Cs2RbScF6 (Fm-3m, #225)
functional: DFT-r2SCAN
volume: 20.6 A^3/atom

Cu2CdGeS4 (I-42m)
functional: DFT (LDA)
calculated lowest direct bandgap: 0.267 eV
measured: Cu2CdGeS4 (orthorhombic, Pmn21): band gap 2.05 eV

ordered Cd0.4Hg0.6S0.4Te0.6 (R3m, #160), (11-20) face, 8.8 Å film
functional: DFT (LDA)
EA: 4.59 eV

AgCuF3 (Pnma, #62), (1 0 0) face, 11.1 Å film
functional: HISS
remark: doubtful
ionization energy: 8.18 eV

NbMo3Se4Te4 (P3m1, #156), substitutional vanadium on the Mo site (next to 6 Se), 1 in 9
functional: DFT-HSE06
remark: doubtful: it includes the strain energy of another functional's geometry
energy of substitution: 0.09 eV

Sc10SbAs7Se2 (Pm)
functional: DFT-PBEsol
volume: 20.2 A^3/atom

Cs2Rb2K4PdPt3Te8 (P1)
functional: rev-vdW-DF2
calculated band gap: 0.75 eV

ordered ZrIn0.5Al0.5 (P4/mmm, #123)
functional: DFT-r2SCAN
average DOS within approximately ±0.4 eV of the Fermi level: 0.598 states/eV per atom